DFT results

When the O atom (of those within 4 Å) whose 1s level changes most at an O vacancy holding two H (charge 0) in a-InGaZnO4 at a low density of 5.24 g/cm³ is calculated with HSE06 on r2SCAN geometries (remark: such values missed their lab check; a learned potential made the glass; some sites include a lasting rearrangement of the glass), the mean absolute ¹⁷O NQCC (C_Q) of 8 oxygen sites is 3.52 MHz, the smallest magnitude of C_Q = e²qQ/h for ¹⁷O among 8 sites is 1.19 MHz, the upper end of the range of ¹⁷O C_Q magnitudes across 8 sites is 5.11 MHz and the site-to-site variation in the absolute ¹⁷O quadrupole coupling constant C_Q (1σ, 8 sites) is 1.45 MHz.